{"compound": "C10H9NO2", "space_group": "P21, No. 4", "method": "r²SCAN+D3(BJ)", "wavenumber of the lowest-lying optical phonon at the Brillouin zone centre (negative if imaginary) [1/cm]": 36.21}
{"compound": "La6PAs5", "space_group": "C2/m, No. 12", "system": "applied [001]–[010] shear of +1.5%", "method": "r²SCAN", "total energy per atom referenced to zero strain [meV per atom]": 0.928, "shear stress σs [GPa]": 0.670}
{"compound": "Sn2Mg3S4Se", "space_group": "R3m", "method": "HSE06", "calculated smallest valence-to-conduction band gap at the same k-point [eV]": 1.094}
{"compound": "MgCo4In3", "space_group": "P4/mmm, No. 123", "method": "HSE06", "calculated E_gap [eV]": 0.00}